Formula  Space group  Theory  Remark  Formation energy per atom [eV/atom]
YSc2Pd4In  R-3m  MS-PBEl  doubtful: it includes the strain energy of another functional's geometry  -0.87
Hf3Zn2  P4/mmm  WC  doubtful: it includes the strain energy of another functional's geometry  -0.15